First-principles data

## GaO [Immm], (010) surface plane, thickness t = 9.9 Å
DFT-HSE06 results
CBM depth below vacuum: 2.7 eV

## NaBeP [P4/nmm], (100) surface plane, thickness t = 13.1 Å
DFT-r2SCAN results
CBM depth below vacuum: 2.0 eV

## Mg<sub>2</sub>Al<sub>2</sub>Se<sub>5</sub> [P-3m1], 2D form, 1-layer
mTASK results
CBM depth below vacuum: 1.8 eV

## ordered Cd<sub>0.6</sub>Hg<sub>0.4</sub>Se<sub>0.2</sub>Te<sub>0.8</sub> [Imm2], (100) surface plane, thickness t = 9.1 Å
DFT-r2SCAN results
CBM depth below vacuum: 4.1 eV

## KScSe<sub>2</sub>, film with its surfaces parallel to the (11-20) planes, about 14 Å thick, orientation given in the ordered crystal's axes, with rubidium in place of the outermost potassium
DFT-HSE06 results
CBM depth below vacuum: 2.1 eV

## ordered LaAs<sub>0.5</sub>Sb<sub>0.5</sub> [P6<sub>3</sub>/mmc], (11-20) surface plane, thickness t = 4.4 Å
HISS results
remark: doubtful: this k-mesh is coarse for a metal
CBM depth below vacuum: 2.8 eV

## ordered Hf<sub>0.25</sub>Zr<sub>0.25</sub>Ti<sub>0.5</sub>S<sub>2</sub>, tin-on-titanium substitution (Sn<sub>Ti</sub>) in a sheet, 1 out of 6
DFT-HSE06 results
CBM depth below vacuum: 5.6 eV

## MgBe<sub>2</sub>P<sub>2</sub> [P-3m1], (10-11) surface plane, thickness t = 14.0 Å
DFT-r2SCAN results
CBM depth below vacuum: 3.0 eV